Simulation summary

Crystal	Space group	Case	measured	Functional	Remark	Result
CsNSe	#38	-	-	DFT (LDA)	-	density of states within about 0.2 eV of the Fermi level 0.803 states/eV per atom; mean Fermi velocity 3.482 10⁵ m/s
NiRu	#123	-	-	PW91	-	density of states within about 0.2 eV of the Fermi level 1.366 states/eV per atom; mean Fermi velocity 3.773 10⁵ m/s
face-centered cubic Rh	-	-	shear modulus = 153 GPa, Young's modulus = 378.93 GPa (A1), C11 = 413 GPa (fcc, 300 K), C12 = 194 GPa (single crystal)	optB88-vdW	-	density of states within about 0.2 eV of the Fermi level 1.365 states/eV per atom; mean Fermi velocity 5.901 10⁵ m/s; shear modulus (Hill average) 149.6 GPa; Young's modulus (Hill average) 376.1 GPa; elastic constant C11 408.5 GPa; elastic constant C12 182.3 GPa
Ti	#191	+2% biaxial strain in the (10-10) plane	-	DFT-PBE	-	density of states within about 0.2 eV of the Fermi level 1.005 states/eV per atom; energy relative to the unstrained cell 9.659 meV/atom; mean in-plane stress, positive in tension 4.304 GPa
NbWS4	Cm	-4.5% uniaxial strain along [010]	-	r²SCAN+D3(BJ)	-	density of states within about 0.2 eV of the Fermi level 0.456 states/eV per atom; energy relative to the unstrained cell 27.90 meV/atom; uniaxial stress, positive in tension -10.92 GPa
YbSi	#63	+0.8% uniaxial strain along [100]	-	DFT-r2SCAN	-	density of states within about 0.2 eV of the Fermi level 0.317 states/eV per atom; mean Fermi velocity 3.765 10⁵ m/s; energy relative to the unstrained cell 0.360 meV/atom; uniaxial stress, positive in tension 0.713 GPa
KSbO2S	P4mm	+6.75% shear strain between [001] and [110]	-	DFT-PBE	doubtful	density of states within about 0.2 eV of the Fermi level 0.298 states/eV per atom
ordered ZnSe0.5Te0.5	#187	-	-	DFT-PBEsol	-	density of states within about 0.2 eV of the Fermi level 0.229 states/eV per atom; mean Fermi velocity 5.180 10⁵ m/s